Task: estimate the DFT (PBEsol) result for MoNbTiSi5 (P4/mmm).
Answer: formation energy -0.10 eV per atom

Q: What does DFT-LDA give for PdPtAuCu2 (Cm) (remark: doubtful: it includes the strain energy of another functional's geometry)?
A: The formation energy is -0.05 eV per atom.

Task: estimate the r²SCAN+D3(BJ) result for AgMgCsS2 (Cmme).
Answer: formation energy -1.25 eV per atom

Task: estimate the SCAN result for ordered Sr1.5Ca0.5Mg (P4/mmm) (remark: doubtful: it includes the strain energy of another functional's geometry).
Answer: formation energy -0.03 eV per atom